{"compound": "CoNiB2", "space_group": "C2/m, no. 12", "method": "DFT-r2SCAN", "θD from the mean sound velocity [K]": 735.4}
{"compound": "BaMg2Ga6", "space_group": "Immm, no. 71", "method": "DFT-PBEsol", "θD from the mean sound velocity [K]": 282.9}
{"compound": "Sr2Y2O5", "space_group": "C2/m, no. 12", "method": "DFT-PBEsol", "θD from the mean sound velocity [K]": 427.4}
{"compound": "NiCu4Al2", "space_group": "Cm, no. 8", "method": "DFT-PBEsol", "θD from the mean sound velocity [K]": 376.4}
{"compound": "La4PtPd3", "space_group": "Pmm2, no. 25", "method": "DFT-r2SCAN", "θD from the mean sound velocity [K]": 165.9}
{"compound": "PtAuGa2", "space_group": "Pmc21, no. 26", "method": "DFT-PBEsol", "θD from the mean sound velocity [K]": 230.7}
{"compound": "Y2Sc2AlN5", "space_group": "C2/m, no. 12", "method": "DFT-PBEsol", "θD from the mean sound velocity [K]": 719.2}
{"compound": "Pd3Ag4", "space_group": "Immm, no. 71", "method": "DFT-PBEsol", "θD from the mean sound velocity [K]": 279.5}
{"compound": "Hf3Zr2MnGaSb2", "space_group": "Amm2, no. 38", "method": "PET-OMat-S (machine-learned potential)", "θD from the mean sound velocity [K]": 262.3}
{"compound": "NbMo2", "space_group": "I4/mmm, no. 139", "method": "optPBE-vdW", "θD from the mean sound velocity [K]": 414.4}
{"compound": "Zn3NiO4", "space_group": "Cmmm, no. 65", "method": "MACE-MPA-0 (machine-learned potential)", "remark": "not the ground state", "θD from the mean sound velocity [K]": 525.9}
{"compound": "KLiCdO2", "space_group": "C2/m", "method": "DFT-PBEsol", "θD from the mean sound velocity [K]": 295.1}
{"compound": "ordered ZnS0.2Se0.4Te0.4", "space_group": "I-4m2, no. 119", "method": "DFT-PBEsol", "θD from the mean sound velocity [K]": 260.0}
{"compound": "Al3N2P", "space_group": "Cmc21, no. 36", "method": "MACE-MPA-0 (machine-learned potential)", "θD from the mean sound velocity [K]": 656.4}
{"compound": "SrAgIn2", "space_group": "R-3m, no. 166", "method": "DFT-PBEsol", "θD from the mean sound velocity [K]": 189.4}
{"compound": "ordered Mg0.25Cd0.75Se0.5Te0.5", "space_group": "Cm, no. 8", "method": "PET-OMat-S (machine-learned potential)", "θD from the mean sound velocity [K]": 178.5}